Calculated properties

PdO2 (P-3m1), carriers: holes by a thermal average over PBEsol's bands (fitted to HSE06's) -> valence-band conductivity effective mass based on HSE06 bands 2.371 m0
half-Heusler ScNiSb, carriers: holes by a thermal average over PBEsol's bands (fitted to HSE06's, with spin-orbit coupling) -> valence-band conductivity effective mass based on HSE06 bands 0.411 m0
Al3Si10P3 (Pmm2), carriers: holes by a thermal average over PBEsol's bands (fitted to HSE06's, with spin-orbit coupling) -> valence-band conductivity effective mass based on HSE06 bands 0.381 m0
GaSiAsSe (R3m), carriers: holes by a thermal average over PBEsol's bands (fitted to HSE06's, with spin-orbit coupling) -> valence-band conductivity effective mass based on HSE06 bands 0.312 m0
Cs3InBi2 (Ibam, #72) by a thermal average over PBEsol's bands (fitted to HSE06's, with spin-orbit coupling) -> valence-band conductivity effective mass based on HSE06 bands 1.246 m0
2H-silicon carbide (P6_3mc, #186) by a thermal average over PBEsol's bands (fitted to HSE06's, with spin-orbit coupling) -> valence-band conductivity effective mass based on HSE06 bands 1.178 m0
ordered Cd0.25Zn0.75Se (P-43m, #215) by a thermal average over PBEsol's bands (fitted to HSE06's, with spin-orbit coupling) -> valence-band conductivity effective mass based on HSE06 bands 0.749 m0
BN (boron nitride) (P6_3/mmc, #194), carriers: holes by a thermal average over PBEsol's bands (fitted to HSE06's) -> valence-band conductivity effective mass based on HSE06 bands 1.617 m0
zinc-blende beryllium selenide (F-43m, #216), carriers: holes by a thermal average over PBEsol's bands (fitted to HSE06's, with spin-orbit coupling) -> valence-band conductivity effective mass based on HSE06 bands 0.567 m0
InGa2Al2Sb5 (C2, #5), carriers: holes by a thermal average over PBEsol's bands (fitted to HSE06's, with spin-orbit coupling) -> valence-band conductivity effective mass based on HSE06 bands 0.339 m0
chalcopyrite cadmium silicon phosphide, carriers: holes by a thermal average over PBEsol's bands (fitted to HSE06's, with spin-orbit coupling) -> valence-band conductivity effective mass based on HSE06 bands 0.463 m0
wurtzite beryllium telluride (P6_3mc, #186) by a thermal average over PBEsol's bands (fitted to HSE06's, with spin-orbit coupling) -> valence-band conductivity effective mass based on HSE06 bands 0.394 m0
SnGeO3 (R-3, #148), carriers: holes by a thermal average over PBEsol's bands (fitted to HSE06's) -> valence-band conductivity effective mass based on HSE06 bands 0.568 m0
Ag2HgSiSe3S (Cm, #8) by a thermal average over PBEsol's bands (fitted to HSE06's, with spin-orbit coupling) -> valence-band conductivity effective mass based on HSE06 bands 0.816 m0
Bi2O2S (bismuth oxysulfide) (Pnnm, #58), carriers: holes by a thermal average over PBEsol's bands (fitted to HSE06's, with spin-orbit coupling) -> valence-band conductivity effective mass based on HSE06 bands 0.960 m0
chalcopyrite BeGeN2, carriers: holes by a thermal average over PBEsol's bands (fitted to HSE06's, with spin-orbit coupling) -> valence-band conductivity effective mass based on HSE06 bands 0.851 m0
TlLaSe2 (R-3m, #166), carriers: holes by a thermal average over PBEsol's bands (fitted to HSE06's) -> valence-band conductivity effective mass based on HSE06 bands 0.325 m0
VCoSi (F-43m), carriers: holes by a thermal average over PBEsol's bands (fitted to HSE06's, with spin-orbit coupling) -> valence-band conductivity effective mass based on HSE06 bands 1.378 m0
ZrS2 (zirconium(IV) sulfide) (P-3m1, #164) by a thermal average over PBEsol's bands (fitted to HSE06's, with spin-orbit coupling) -> valence-band conductivity effective mass based on HSE06 bands 0.687 m0
TiOS (P2_13, #198), carriers: holes by a thermal average over PBEsol's bands (fitted to HSE06's, with spin-orbit coupling) -> valence-band conductivity effective mass based on HSE06 bands 1.073 m0
SiP (P42/m), carriers: holes by a thermal average over PBEsol's bands (fitted to HSE06's) -> valence-band conductivity effective mass based on HSE06 bands 0.389 m0
BeSiSb2 (I-42d), carriers: holes by a thermal average over PBEsol's bands (fitted to HSE06's, with spin-orbit coupling) -> valence-band conductivity effective mass based on HSE06 bands 0.289 m0
1T-tin(IV) selenide, carriers: holes by a thermal average over PBEsol's bands (fitted to HSE06's, with spin-orbit coupling) -> valence-band conductivity effective mass based on HSE06 bands 0.686 m0
chalcopyrite BeCN2 (I-42d), carriers: holes by a thermal average over PBEsol's bands (fitted to HSE06's) -> valence-band conductivity effective mass based on HSE06 bands 0.686 m0